Calculated properties

Task: estimate the LAK on r2SCAN geometries result for a Zn atom (bonded to 4 O; 3.44 Å from the defect) at interstitial H (charge +1; as a hydroxyl; nearest metals Ga at 2.4 Å, Zn at 2.5 Å, Zn at 2.6 Å, Zn at 2.8 Å and Ga at 2.9 Å) in amorphous oxide of Ga and Zn in the atomic ratio 1:2 (remark: such values missed their lab check; a learned potential made the glass; includes a lasting rearrangement of the glass).
Answer: ⁶⁷Zn NQCC (C_Q) 46.1 MHz

Task: estimate the HSE06 on r2SCAN geometries result for a Zn atom (bonded to 4 O; 3.58 Å from the defect) at interstitial H (charge -1; as H on metal; nearest metals In at 1.9 Å, In at 2.0 Å, Zn at 2.7 Å, In at 3.2 Å and In at 3.4 Å) in amorphous oxide of In and Zn in the atomic ratio 5:1 (remark: such values missed their lab check; a learned potential made the glass; usually not the lowest form at this charge).
Answer: ⁶⁷Zn NQCC (C_Q) 30.2 MHz

Task: estimate the HSE06 on r2SCAN geometries result for a Zn atom (bonded to 4 O; 3.87 Å from the defect) at an O vacancy holding two H (charge +2; as one H on metal and a hydroxyl; the missing O was bonded to 3 In; nearest metals In at 1.9 Å, In at 2.3 Å, In at 2.7 Å, Zn at 3.3 Å and Zn at 3.4 Å) in amorphous oxide of In and Zn in the atomic ratio 1:1 (remark: such values missed their lab check; a learned potential made the glass; includes a lasting rearrangement of the glass).
Answer: ⁶⁷Zn NQCC (C_Q) 16.8 MHz

Q: What does HSE06 on r2SCAN geometries give for a Zn atom (bonded to 4 O; 3.46 Å from the defect) at an O vacancy with one H 3.9 Å away (charge -1; as H on metal; the missing O was bonded to 2 Ga and 1 Zn; the metals nearest to the vacant site are Zn at 1.2 Å, Ga at 1.8 Å, Ga at 2.2 Å, Zn at 3.1 Å and Zn at 3.6 Å) in amorphous InGaZnO_x (In/Ga/Zn molar ratio 1/3/2) (remark: such values missed their lab check; a learned potential made the glass; metals trap two of the electrons, and in HSE06 such forms are almost never as stable as charge +1; includes a lasting rearrangement of the glass)?
A: The ⁶⁷Zn NQCC (C_Q) is -20.2 MHz.

Q: What does LAK on r2SCAN geometries give for a Zn atom (bonded to 4 O at 1.96 to 2.02 Å) in amorphous Ga-Zn oxide (Ga:Zn = 1:5) (defect-free, quenched sample 6) (remark: such values missed their lab check; a learned potential made the glass)?
A: The ⁶⁷Zn NQCC (C_Q) is -13.5 MHz.

Task: estimate the LAK on r2SCAN geometries result for a Zn atom (bonded to 4 O; 2.64 Å from the defect) at an O vacancy holding one H (charge -1; as H on metal; the missing O was bonded to 2 Ga and 1 Zn; nearest metals Ga at 1.5 Å, Ga at 1.5 Å, Zn at 2.1 Å, Zn at 3.5 Å and Zn at 3.6 Å) in amorphous InGaZnO_x (In/Ga/Zn molar ratio 1/4/1) (remark: such values missed their lab check; a learned potential made the glass; metals trap two of the electrons, and in HSE06 such forms are almost never as stable as charge +1).
Answer: ⁶⁷Zn NQCC (C_Q) 40.4 MHz

Q: What does HSE06 on r2SCAN geometries give for a Zn atom (bonded to 4 O; 2.45 Å from the defect) at interstitial H (charge -1; as a hydroxyl; nearest metals Zn at 2.4 Å, Zn at 2.5 Å, Ga at 2.5 Å, In at 2.8 Å and Ga at 3.0 Å) in amorphous InGaZnO_x (In/Ga/Zn molar ratio 2/1/3) (remark: such values missed their lab check; a learned potential made the glass; metals trap two of the electrons, and in HSE06 such forms are almost never as stable as charge +1; includes a lasting rearrangement of the glass)?
A: The ⁶⁷Zn NQCC (C_Q) is 37.1 MHz.

Task: estimate the HSE06 on r2SCAN geometries result for a Zn atom (bonded to 5 O; 3.71 Å from the defect) at an O vacancy with one H 3.2 Å away (charge -1; as H on metal; the missing O was bonded to 1 In, 1 Ga and 1 Zn; the metals nearest to the vacant site are In at 1.7 Å, In at 2.0 Å, In at 2.3 Å, Zn at 2.3 Å and Zn at 3.7 Å) in amorphous InGaZnO_x (In/Ga/Zn molar ratio 5/1/6) (remark: such values missed their lab check; a learned potential made the glass; the structure isn't a minimum in HSE06; metals trap two of the electrons, and in HSE06 such forms are almost never as stable as charge +1).
Answer: ⁶⁷Zn NQCC (C_Q) -13.8 MHz

Q: What does r2SCAN give for a Zn atom (neighbours O at 1.94 and 1.99 Å; H at 1.59 and 1.74 Å; nearest metal Zn at 2.83 Å; 1.59 Å from the defect) at an O vacancy holding two H (charge 0; as two H on metals; the missing O was bonded to 4 Zn; nearest metals Zn at 1.7 Å, Zn at 2.0 Å, Zn at 2.5 Å, Zn at 3.1 Å and Zn at 3.4 Å) in amorphous oxide of In and Zn in the atomic ratio 1:3 (remark: such values missed their lab check; a learned potential made the glass; includes a lasting rearrangement of the glass)?
A: The ⁶⁷Zn NQCC (C_Q) is 14.6 MHz and the asymmetry parameter of the nuclear quadrupole interaction is 0.68.

Q: What does HSE06 on r2SCAN geometries give for a Zn atom (bonded to 3 O; 3.72 Å from the defect) at an O vacancy (charge +2; the missing O was bonded to 1 Ga and 2 Zn; nearest metals Ga at 2.3 Å, Zn at 2.4 Å, Zn at 2.9 Å, Ga at 2.9 Å and Ga at 3.1 Å) in amorphous oxide of Ga and Zn in the atomic ratio 1:1 (remark: such values missed their lab check; a learned potential made the glass)?
A: The ⁶⁷Zn NQCC (C_Q) is 48.3 MHz.

Task: estimate the LAK on r2SCAN geometries result for a Zn atom (neighbours O at 1.91, 1.95 and 2.08 Å; H at 1.71 Å; nearest metal Zn at 2.58 Å; 1.71 Å from the defect) at an O vacancy holding two H (charge 0; as two H on metals; the missing O was bonded to 4 Zn; nearest metals Zn at 1.8 Å, Zn at 2.1 Å, Zn at 2.4 Å, Zn at 2.8 Å and Ga at 3.4 Å) in amorphous In-Ga-Zn oxide (In:Ga:Zn = 1:3:6) (remark: such values missed their lab check; a learned potential made the glass).
Answer: ⁶⁷Zn NQCC (C_Q) -21.8 MHz and asymmetry parameter of the nuclear quadrupole interaction 0.59

Task: estimate the LAK on r2SCAN geometries result for a Zn atom (bonded to 4 O; 3.77 Å from the defect) at an O vacancy with one H 2.2 Å away (charge -1; as H on metal; the missing O was bonded to 4 Zn; the metals nearest to the vacant site are Zn at 1.6 Å, Zn at 1.6 Å, Zn at 1.9 Å, Zn at 2.3 Å and Zn at 3.4 Å) in amorphous oxide of In and Zn in the atomic ratio 1:5 (remark: such values missed their lab check; a learned potential made the glass; it may ionize in a larger cell; metals trap two of the electrons, and in HSE06 such forms are almost never as stable as charge +1; the sign means little, as η is near 1).
Answer: ⁶⁷Zn NQCC (C_Q) -24.9 MHz

Q: What does HSE06 on r2SCAN geometries give for a Zn atom (bonded to 3 O; to 4 O without the defect; 1.72 Å from the defect) at an O vacancy holding one H (charge -1; as H on metal; the missing O was bonded to 1 In, 1 Ga and 1 Zn; nearest metals Zn at 1.7 Å, In at 1.9 Å, Ga at 2.3 Å, Ga at 2.6 Å and Ga at 3.1 Å) in amorphous InGaZnO₄ (remark: such values missed their lab check; a learned potential made the glass; it may ionize in a larger cell; metals trap two of the electrons, and in HSE06 such forms are almost never as stable as charge +1)?
A: The ⁶⁷Zn NQCC (C_Q) is 11.2 MHz.

Task: estimate the r2SCAN with semicore states result for a Zn atom (bonded to 4 O at 1.96 to 2.03 Å) in amorphous InGaZnO_x (In/Ga/Zn molar ratio 1/1/2) (pristine structure from quench run 7) (remark: such values missed their lab check; a learned potential made the glass).
Answer: ⁶⁷Zn NQCC (C_Q) 15.6 MHz

Q: What does LAK on r2SCAN geometries give for a Zn atom (bonded to 4 O; 3.64 Å from the defect) at an O vacancy holding two H (charge 0; as two H on metals; the missing O was bonded to 2 In, 1 Ga and 1 Zn; nearest metals Zn at 2.1 Å, Ga at 2.1 Å, In at 2.2 Å, In at 2.3 Å and In at 3.4 Å) in amorphous In-Ga-Zn oxide (In:Ga:Zn = 5:1:3) (remark: such values missed their lab check; a learned potential made the glass)?
A: The ⁶⁷Zn NQCC (C_Q) is -17.3 MHz.

Task: estimate the HSE06 on r2SCAN geometries result for a Zn atom (bonded to 4 O; 3.47 Å from the defect) at an O vacancy holding one H (charge -1; as H on metal; the missing O was bonded to 3 Ga; nearest metals Ga at 1.2 Å, Ga at 1.8 Å, Ga at 2.8 Å, Ga at 2.9 Å and Zn at 3.5 Å) in amorphous oxide of Ga and Zn in the atomic ratio 2:1 (remark: such values missed their lab check; a learned potential made the glass; metals trap two of the electrons).
Answer: ⁶⁷Zn NQCC (C_Q) 25.3 MHz

Q: What does LAK on r2SCAN geometries give for a Zn atom (bonded to 4 O at 1.89 to 2.09 Å) in amorphous oxide of In and Zn in the atomic ratio 1:2 (pristine structure from quench run 7) (remark: such values missed their lab check; a learned potential made the glass)?
A: The ⁶⁷Zn NQCC (C_Q) is -28.9 MHz.

Task: estimate the LAK on r2SCAN geometries result for a Zn atom (bonded to 4 O; to 5 O without the defect; 2.44 Å from the defect) at an O vacancy (charge +2; the missing O was bonded to 1 In, 2 Ga and 1 Zn; nearest metals In at 2.3 Å, Zn at 2.4 Å, Ga at 2.6 Å, Ga at 2.7 Å and Ga at 3.1 Å) in amorphous InGaZnO_x (In/Ga/Zn molar ratio 3/2/1) (remark: such values missed their lab check; a learned potential made the glass).
Answer: ⁶⁷Zn NQCC (C_Q) -23.0 MHz

Q: What does HSE06 on r2SCAN geometries give for a Zn atom (with a share of the trapped electrons; neighbours O at 1.89, 1.89 and 1.93 Å; nearest metal Zn at 2.85 Å; 2.54 Å from the defect) at an O vacancy (charge 0; the missing O was bonded to 1 In and 3 Zn; nearest metals Zn at 1.5 Å, In at 1.9 Å, Zn at 2.3 Å, Zn at 2.5 Å and Zn at 3.7 Å) in amorphous InGaZnO_x (In/Ga/Zn molar ratio 2/1/2) (remark: such values missed their lab check; a learned potential made the glass)?
A: The ⁶⁷Zn NQCC (C_Q) is 49.7 MHz and the asymmetry parameter of the nuclear quadrupole interaction is 0.38.

Task: estimate the r2SCAN result for a Zn atom (neighbours O at 1.94, 1.95 and 1.99 Å; H at 1.80 Å; nearest metal Zn at 2.92 Å; 1.8 Å from the defect) at an O vacancy holding one H (charge -1; as H on metal; the missing O was bonded to 2 In and 2 Zn; nearest metals Zn at 1.8 Å, In at 1.8 Å, Zn at 2.3 Å, In at 2.3 Å and Zn at 3.3 Å) in amorphous oxide of In and Zn in the atomic ratio 2:1 (remark: such values missed their lab check; a learned potential made the glass; the structure isn't a minimum in HSE06; it may ionize in a larger cell; metals trap two of the electrons, and in HSE06 such forms are almost never as stable as charge +1).
Answer: ⁶⁷Zn NQCC (C_Q) 31.1 MHz and asymmetry parameter of the nuclear quadrupole interaction 0.53

Q: What does r2SCAN give for a Zn atom (with a share of the trapped electrons; neighbours O at 1.93, 2.00 and 2.08 Å; nearest metal In at 2.52 Å; 1.8 Å from the defect) at an O vacancy with one H 2.7 Å away (charge -1; as H on metal; the missing O was bonded to 1 In, 1 Ga and 1 Zn; the metals nearest to the vacant site are Zn at 1.8 Å, In at 1.8 Å, In at 2.8 Å, In at 2.9 Å and Ga at 3.1 Å) in amorphous InGaZnO_x (In/Ga/Zn molar ratio 4/2/3) (remark: such values missed their lab check; a learned potential made the glass; metals trap two of the electrons, and in HSE06 such forms are almost never as stable as charge +1)?
A: The ⁶⁷Zn NQCC (C_Q) is 15.9 MHz and the asymmetry parameter of the nuclear quadrupole interaction is 0.49.

Task: estimate the HSE06 on r2SCAN geometries result for a Zn atom (bonded to 4 O; 3.50 Å from the defect) at interstitial H (charge -1; as H on metal; nearest metals Ga at 1.7 Å, In at 2.1 Å, Zn at 3.5 Å, Ga at 3.6 Å and Ga at 3.8 Å) in amorphous InGaZnO_x (In/Ga/Zn molar ratio 1/2/1) (remark: such values missed their lab check; a learned potential made the glass; usually not the lowest form at this charge; includes a lasting rearrangement of the glass).
Answer: ⁶⁷Zn NQCC (C_Q) 23.8 MHz